[Boltzmann equation in r2SCAN] CdZn₄Se₅ (I-4m2, No. 119): r2SCAN Boltzmann-transport lattice thermal conductivity anisotropy (highest/lowest direction) at 300 K = 1.62, lowest principal lattice thermal conductivity at 300 K from the phonon Boltzmann equation with r2SCAN force constants = 5.32 W m⁻¹ K⁻¹, mode-averaged phonon linewidth normalized by frequency at 300 K with the r2SCAN meta-GGA = 1.3 %, orientation-averaged phonon thermal conductivity at 300 K from r²SCAN Boltzmann transport calculations = 7.51 W m⁻¹ K⁻¹
[Boltzmann equation in r2SCAN] W5N6 (P63/mcm) (remark: without scattering by electrons; metallic, and in good metals electrons carry most of the heat; the lattice part leaves out scattering by electrons, so may be too high): r2SCAN Boltzmann-transport lattice thermal conductivity anisotropy (highest/lowest direction) at 300 K = 1.32, lowest principal lattice thermal conductivity at 300 K from the phonon Boltzmann equation with r2SCAN force constants = 44.73 W m⁻¹ K⁻¹, orientation-averaged phonon thermal conductivity at 300 K from r²SCAN Boltzmann transport calculations = 54.40 W m⁻¹ K⁻¹, isotropically averaged lattice contribution to the thermal conductivity for a crystallite size of 20 nm at 300 K (DFT, r2SCAN) = 9.88 W m⁻¹ K⁻¹
[Boltzmann equation in r2SCAN] YbF₂ (Fm-3m, No. 225) (remark: without scattering by electrons): r2SCAN Boltzmann-transport lattice thermal conductivity anisotropy (highest/lowest direction) at 300 K = 1.00, lowest principal lattice thermal conductivity at 300 K from the phonon Boltzmann equation with r2SCAN force constants = 4.58 W m⁻¹ K⁻¹, directionally averaged lattice contribution to the thermal conductivity at 300 K (DFT, r2SCAN) = 4.58 W m⁻¹ K⁻¹
[Boltzmann equation in r2SCAN] In₇AlP₈ (F-43m, No. 216): r2SCAN Boltzmann-transport lattice thermal conductivity anisotropy (highest/lowest direction) at 300 K = 1.00, lowest principal lattice thermal conductivity at 300 K from the phonon Boltzmann equation with r2SCAN force constants = 36.78 W m⁻¹ K⁻¹, ⟨Γ/ω⟩ (phonon BTE, r2SCAN, 300 K) = 0.40 %, directionally averaged lattice contribution to the thermal conductivity at 300 K (DFT, r2SCAN) = 36.8 W m⁻¹ K⁻¹